First-principles data

r2SCAN+U gives CuLi₄TeO₆ (space group No. 5) a calculated band gap of 2.25 eV.
r2SCAN gives AlY₃N (space group No. 221) a calculated band gap of 0.00 eV.
HSE06 predicts that Ba6IrSe2Br3 (space group C2/m) has a calculated band gap of 0.00 eV.
HSE06 predicts that MoAlAcO₆ (space group No. 149) has a calculated band gap of 3.52 eV.
HSE06 predicts that GaCs₂P₃O₁₀ (space group No. 14) has a calculated band gap of 6.31 eV.
HSE06 predicts that Br2Cl (space group Cmcm) has a calculated band gap of 0.00 eV.
r2SCAN predicts that Y3Mg3Pd2Zn (space group P-62m) has a calculated band gap of 0.00 eV.
r2SCAN predicts that Pu₄NpO₁₀ (space group No. 87) has a calculated band gap of 0.54 eV.